{"compound": "amorphous HfO2 surface with an OH density of 6.7 nm⁻²", "system": "reaction O-H* + HfCl4 → O-HfCl3* + HCl at a full inhibitor layer of hexanethiol (bound by HexSH + OH* → C6H13S* + H2O; 4.2 per nm²), less one molecule per cell,, 1.19 nm² cell, gas at 10 Pa", "method": "transition-state theory on ωB97M-V//r2SCAN+rVV10", "remark": "not checked against measurements; one patch of a glass that a learned potential made; the separated products may be too high; with estimated vibrations", "Ea,des of the gaseous product at 250 °C (Arrhenius) [eV]": 0.20, "log10 of the desorption rate constant of the gaseous product in s⁻¹ at 250 °C": 12.3}
{"compound": "amorphous Si3N4 with 4.3 NH2 and 4.3 NH per nm²", "system": "reaction C5H9O2* + H2O → tBuCOOH + OH* at a full inhibitor layer of pivalic acid (bound by tBuCOOH + NH2* → C5H9O2* + NH3; 3.4 per nm²), 1.16 nm² cell, gas at 10 Pa", "method": "transition-state theory on rev-vdW-DF2//r2SCAN+rVV10", "remark": "r2SCAN+rVV10 missed its lab check on layers' densities and losses; its edge-sharing tetrahedra may be unusually reactive; one patch of a glass that a learned potential made; the slab has a lower form", "Ea,des of the gaseous product at 250 °C (Arrhenius) [eV]": 0.79, "log10 of the desorption rate constant of the gaseous product in s⁻¹ at 250 °C": 10.0}
{"compound": "methylated a-SiO2 representing SiOCH, with surface densities of 2.8 nm⁻² for Si-CH3 and 1.4 nm⁻² for OH", "system": "reaction OH* + pyrrole → NC4H4* + H2O, 1.45 nm² cell, gas at 10 Pa", "method": "transition-state theory on r2SCAN+rVV10", "remark": "not checked against measurements; one patch of a glass that a learned potential made; the slab may have a lower form", "Ea,des of the gaseous product at 250 °C (Arrhenius) [eV]": 0.27, "log10 of the pre-exponential of the product desorption step in s⁻¹ at 250 °C": 14.6, "log10 of the desorption rate constant of the gaseous product in s⁻¹ at 250 °C": 12.0}
{"compound": "amorphous Al2O3 with 7.2 OH per nm²", "system": "reaction O-H* + WCl5 → O-WCl4* + HCl, 1.11 nm² cell, gas at 10 Pa", "method": "transition-state theory on HSE06-D3(BJ)//r2SCAN+rVV10", "remark": "not checked against measurements; one patch of a glass that a learned potential made; the slab has a lower form; with estimated vibrations", "Ea,des of the gaseous product at 250 °C (Arrhenius) [eV]": 0.33, "log10 of the desorption rate constant of the gaseous product in s⁻¹ at 250 °C": 12.6}
{"compound": "amorphous TiO2 with 4.1 OH per nm²", "system": "reaction [C2H5O]* + MoO2Cl2 → Cl* + [C2H5O]MoO2Cl at a full inhibitor layer of ethanol (bound by EtOH + OH* → C2H5O* + H2O; 4.1 per nm²), less one molecule per cell,, 1.46 nm² cell, gas at 10 Pa", "method": "transition-state theory on r2SCAN+rVV10", "remark": "not checked against measurements; in the adsorbed product the ligand only bridges to the surface; one patch of a glass that a learned potential made; with estimated vibrations", "Ea,des of the gaseous product at 400 °C (Arrhenius) [eV]": 1.47, "log10 of the pre-exponential of the product desorption step in s⁻¹ at 400 °C": 19.1, "log10 of the desorption rate constant of the gaseous product in s⁻¹ at 400 °C": 8.1}
{"compound": "clean Cu(111) surface", "system": "reaction [C4H9S]* + AlMe2(OiPr) → Me* + [C4H9S]AlMe(OiPr) (AlMe2(OiPr) = isopropoxodimethylaluminium) at a full inhibitor layer of butanethiol (bound by BuSH → C4H9S* + ½ H2; 6.1 per nm²), less one molecule per cell,, 1.48 nm² cell, gas at 10 Pa", "method": "transition-state theory on optB88-vdW//r2SCAN+rVV10", "remark": "not checked against measurements; the separated products may be too high; with estimated vibrations", "Ea,des of the gaseous product at 250 °C (Arrhenius) [eV]": 1.13, "log10 of the desorption rate constant of the gaseous product in s⁻¹ at 250 °C": 8.6}
{"compound": "model native oxide of Mo: a-MoO3, 4.1 OH nm⁻²", "system": "reaction O-H* + Hf(NMe2)4 → O-Hf(NMe2)3* + HNMe2 (Hf(NMe2)4 = tetrakis(dimethylamido)hafnium) at a full inhibitor layer of aniline (bound by aniline + OH* → C6H6N* + H2O; 2.7 per nm²), 1.46 nm² cell, gas at 10 Pa", "method": "transition-state theory on HSE06-D3(BJ)//r2SCAN+rVV10", "remark": "not checked against measurements; a structure isn't fully relaxed; one patch of a glass that a learned potential made; with estimated vibrations", "Ea,des of the gaseous product at 250 °C (Arrhenius) [eV]": 0.83, "log10 of the desorption rate constant of the gaseous product in s⁻¹ at 250 °C": 10.8}
{"compound": "AlN(0001), with NH2 on three in four of the top Al atoms and NH3 on the rest", "system": "reaction N-H* + MoOCl4 → N-MoOCl3* + HCl, 1.00 nm² cell, gas at 10 Pa", "method": "transition-state theory on r2SCAN+rVV10", "remark": "not checked against measurements; other bonds change too; the adsorbed by-product has given its proton to another atom; the polar slab has an unscreened field", "Ea,des of the gaseous product at 250 °C (Arrhenius) [eV]": 0.40, "log10 of the pre-exponential of the product desorption step in s⁻¹ at 250 °C": 16.4, "log10 of the desorption rate constant of the gaseous product in s⁻¹ at 250 °C": 12.6}
{"compound": "amorphous Ta2O5 surface with an OH density of 4.7 nm⁻²", "system": "reaction O-H* + Ru(EtCp)2 → O-Ru(EtCp)* + EtCpH (Ru(EtCp)2 = bis(ethylcyclopentadienyl)ruthenium) at a full inhibitor layer of trimethoxy(propyl)silane (bound by Si(nPr)(OMe)3 + H* → SiC5H13O2* + CH4O; 1.6 per nm²), less one molecule per cell,, 1.27 nm² cell, gas at 10 Pa", "method": "transition-state theory on rev-vdW-DF2//r2SCAN+rVV10", "remark": "not checked against measurements; one patch of a glass that a learned potential made; the slab has a lower form; with estimated vibrations", "Ea,des of the gaseous product at 250 °C (Arrhenius) [eV]": 1.90, "log10 of the desorption rate constant of the gaseous product in s⁻¹ at 250 °C": 1.4}
{"compound": "amorphous Si2N2O with 1.7 NH2, 3.4 OH and 3.4 NH per nm²", "system": "reaction O-H* + MoF6 → O-MoF5* + HF, 1.18 nm² cell, gas at 10 Pa", "method": "transition-state theory on rev-vdW-DF2//r2SCAN+rVV10", "remark": "not checked against measurements; its edge-sharing tetrahedra may be unusually reactive; one patch of a glass that a learned potential made; the slab has a lower form", "Ea,des of the gaseous product at 250 °C (Arrhenius) [eV]": 0.46, "log10 of the desorption rate constant of the gaseous product in s⁻¹ at 250 °C": 11.4}